G0W0@ωB97X-D3(BJ)//ωB97X-D3(BJ) gives gaseous ZrCl3(hmds) (name: (bis(trimethylsilyl)amido)trichlorozirconium) (remark: not checked against measurements) a binding energy of occupied level 25 (counted from the highest, with levels of like energy grouped) of 38.0 eV.
G0W0@ωB97X-D3(BJ)//ωB97X-D3(BJ) predicts that gaseous Ir(hfac)(C2H4)2 (name: bis(ethylene)(hexafluoroacetylacetonato)iridium) (remark: not checked against measurements) has a binding energy of occupied level 25 (counted from the highest, with levels of like energy grouped) of 17.2 eV, a binding energy of occupied level 26 (counted from the highest, with levels of like energy grouped) of 17.7 eV, a binding energy of occupied level 27 (counted from the highest, with levels of like energy grouped) of 18.7 eV, a binding energy of occupied level 28 (counted from the highest, with levels of like energy grouped) of 18.7 eV, a binding energy of occupied level 29 (counted from the highest, with levels of like energy grouped) of 19.4 eV and a binding energy of occupied level 30 (counted from the highest, with levels of like energy grouped) of 19.8 eV.
G0W0@ωB97X-D3(BJ)//ωB97X-D3(BJ) predicts that gaseous CoCl2(thf) (name: dichloro(tetrahydrofuran)cobalt) (remark: not checked against measurements) has a binding energy of occupied level 25 (counted from the highest, with levels of like energy grouped) of 15.0 eV, a binding energy of occupied level 26 (counted from the highest, with levels of like energy grouped) of 15.3 eV, a binding energy of occupied level 27 (counted from the highest, with levels of like energy grouped) of 15.4 eV, a binding energy of occupied level 28 (counted from the highest, with levels of like energy grouped) of 16.1 eV, a binding energy of occupied level 29 (counted from the highest, with levels of like energy grouped) of 16.2 eV and a binding energy of occupied level 30 (counted from the highest, with levels of like energy grouped) of 18.2 eV.